First-principles data

Task: estimate the r2SCAN meta-GGA result for Sb impurity at the fcc-Cu Σ13(320)[001] STGB (A = 0.69 nm² per solute) (remark: not checked against measurements).
Answer: free-surface segregation energy from a substitutional site in bulk Cu (negative if bound) (solute left where the cleavage finds it) -2.06 eV